DFT results

1. ordered Mg$_{0.5}$Zn$_{0.5}$Se [No. 115], P$_\text{i}$ center, alloy with ordered site occupancies: r2SCAN+rVV10 (remark: the spin is unsure; a lower state may be missing; the guest may have taken a host atom's site) unpaired electrons (charge +3) 0.0